Calculated properties

Compound & Symmetry & System & Functional & Result \\
\hline
MoCu$_{3}$Se$_{4}$ & P-43m & neutral antisite Se on the Mo sublattice, 32-atom supercell & vdW-DF3-opt1 & electronic density of states near the Fermi level (within about 0.4 eV) 0.651 states/eV per atom \\
VNiP & P-62m & Ag-for-Ni substitution, 1 of 9 replaced & DFT (PBEsol) & substitution energy 3.00 eV \\